Simulation summary

Compound & Symmetry & Case & Functional & Remark & Top optical phonon [cm⁻¹] \\
\hline
Hf2ZrInC & P4/mmm & - & PBEsol & without LO-TO splitting & 591 \\
ZrNbP & I4/mmm & - & PBEsol & without LO-TO splitting & 334 \\
Ni5Pd & R32 & - & r2SCAN & without LO-TO splitting & 276 \\
Ti$_2$Co & I4/mmm & at 2 GPa & PET-OMat-S (machine-learned potential) & without LO-TO splitting & 337 \\
ZrHfN$_2$ & Pmma & - & SevenNet-0 (machine-learned potential) & without LO-TO splitting & 627 \\
V3Al & P4/mmm & -0.8% biaxial strain in the (100) plane & r2SCAN & without LO-TO splitting & 342 \\
BaFeRhP2 & I-4m2 & +1% uniaxial strain along [001] & PET-OMat-S (machine-learned potential) & without LO-TO splitting & 384 \\
MgRuGa & Pmmm & +1.6% biaxial strain in the (100) plane & MACE-MPA-0 (machine-learned potential) & without LO-TO splitting & 253 \\
V$_4$MoAl & P4/mmm & at 6 GPa & r2SCAN & without LO-TO splitting & 368 \\
Sn2PtS4Se2 & P3m1 & - & r²SCAN+D3(BJ) & without LO-TO splitting & 352 \\
ZrCuIn & F$\bar{4}$3m & - & MACE-MPA-0 (machine-learned potential) & without LO-TO splitting & 156 \\
ordered CdS0.25Se0.25Te0.5 & R3m & biaxially strained by -1% in the (0001) plane & r2SCAN & without LO-TO splitting & 269 \\
NbRh$_3$ & Pm$\bar{3}$m & -3% biaxial strain in the (110) plane & PET-OMat-S (machine-learned potential) & without LO-TO splitting & 255 \\
CaSn$_2$Bi & P4/mmm & - & SOGGA & without LO-TO splitting & 180 \\
AlB3PAs3 & Pm & - & r2SCAN & without LO-TO splitting & 678 \\
PdZnF$_6$ & R$\bar{3}$ & - & PBEsol & without LO-TO splitting & 570 \\